First-principles data

Within r2SCAN meta-GGA, Ba2La2NiAs4 [P63/mmc] (remark: the magnetic order is undecided) is found to have a net magnetization of 0.1 μB per atom.
monoclinic YNdCa<sub>2</sub>Li<sub>2</sub>F<sub>12</sub> [Pc] was studied in r2SCAN0 (remark: 4f moments left out), where its net magnetization equals 0.0 μB per atom.
Within r2SCAN+U, TiNb2O4 [C2/m] (remark: the magnetic order is undecided) is found to have a net magnetization of 0.1 μB per atom.
Mn2GeWO6 [P-1] was studied in HSE06 hybrid DFT, where its net magnetization equals 0.0 μB per atom.
Within r2SCAN+rVV10, monoclinic In<sub>3</sub>P<sub>2</sub> [Pm] is found to have a net magnetization of 0.0 μB per atom.
MnFe3C [Pm-3m] was studied in r2SCAN meta-GGA, where its net magnetization equals 2.3 μB per atom.
monoclinic Cu<sub>3</sub>GeO<sub>4</sub> [C2/m] was studied in HSE06 hybrid DFT (remark: the magnetic order is undecided), where its net magnetization equals 0.1 μB per atom.
cubic Al<sub>4</sub>SbAs<sub>3</sub> [P-43m] was studied in r2SCAN+rVV10, where its net magnetization equals 0.0 μB per atom.
ScC3N5 [P-6] was studied in r2SCAN+rVV10, where its net magnetization equals 0.0 μB per atom.
Within r2SCAN meta-GGA, rhombohedral Cu<sub>2</sub>WBa [R-3m] is found to have a net magnetization of 0.0 μB per atom.
Within r2SCAN+U, KSbO3-type Mn<sub>3</sub>Bi<sub>3</sub>O<sub>11</sub> is found to have a net magnetization of 0.5 μB per atom.
monoclinic Cu<sub>2</sub>Bi<sub>2</sub>Se<sub>5</sub> [C2/m] was studied in r2SCAN+rVV10, where its net magnetization equals 0.0 μB per atom.
Mn3Fe8O16 [Ama2] was studied in r2SCAN+U, where its net magnetization equals 0.5 μB per atom.
Within r2SCAN meta-GGA, BaSr3Pt5 [Cmc21] is found to have a net magnetization of 0.0 μB per atom.
Within r2SCAN+rVV10, Ta2Ni7Se [P4/nmm] is found to have a net magnetization of 0.0 μB per atom.
orthorhombic BeB<sub>4</sub>C<sub>2</sub>N<sub>2</sub> [Pnma] was studied in r2SCAN meta-GGA, where its net magnetization equals 0.0 μB per atom.
Within r2SCAN meta-GGA, monoclinic Sr<sub>6</sub>O<sub>14</sub> [P2<sub>1</sub>/c] (remark: the magnetic order is undecided) is found to have a net magnetization of 0.0 μB per atom.
Within r2SCAN+rVV10, triclinic ScAuMgSiS<sub>4</sub> [P-1] is found to have a net magnetization of 0.0 μB per atom.
monoclinic Mn<sub>5</sub>CP<sub>2</sub> [C2/m] was studied in r2SCAN+rVV10, where its net magnetization equals 0.0 μB per atom.
Within r2SCAN+rVV10, triclinic HfCrO<sub>5</sub> [P-1] is found to have a net magnetization of 0.0 μB per atom.
tetragonal Hg<sub>2</sub>GeBi<sub>4</sub> [P-42m] was studied in r2SCAN+rVV10, where its net magnetization equals 0.0 μB per atom.
Ni3PdSb3 [Cmcm] was studied in r2SCAN+rVV10, where its net magnetization equals 0.0 μB per atom.
Ni9Rh4In3 [P-43m] was studied in r2SCAN meta-GGA, where its net magnetization equals 0.4 μB per atom.
Within r2SCAN meta-GGA, Zn3BN3 [R32] (remark: the magnetic order is undecided) is found to have a net magnetization of 0.0 μB per atom.
Within r2SCAN meta-GGA, Ga2HfTaN5 [Pmn21] is found to have a net magnetization of 0.0 μB per atom.
Within r2SCAN meta-GGA, triclinic SrP<sub>2</sub>Se<sub>6</sub> [P1] is found to have a net magnetization of 0.0 μB per atom.
Within r2SCAN+rVV10, trigonal Cr<sub>2</sub>CoCuTe<sub>6</sub> [P3m1] (remark: the magnetic order is undecided) is found to have a net magnetization of 0.5 μB per atom.
monoclinic Si<sub>3</sub>As<sub>2</sub>Se<sub>3</sub> [P2/c] was studied in r2SCAN+rVV10, where its net magnetization equals 0.0 μB per atom.
monoclinic Al<sub>7</sub>Fe<sub>2</sub>Si<sub>2</sub> [P2<sub>1</sub>/c] was studied in r2SCAN meta-GGA, where its net magnetization equals 0.0 μB per atom.
monoclinic WNb<sub>2</sub>O<sub>5</sub>I<sub>6</sub> [C2] was studied in r2SCAN+D4, where its net magnetization equals 0.0 μB per atom.
monoclinic TiSc<sub>2</sub>N<sub>2</sub> [P2<sub>1</sub>/m] was studied in r2SCAN meta-GGA, where its net magnetization equals 0.0 μB per atom.
Within r2SCAN meta-GGA, Sc2RuAl [Fm-3m] is found to have a net magnetization of 0.0 μB per atom.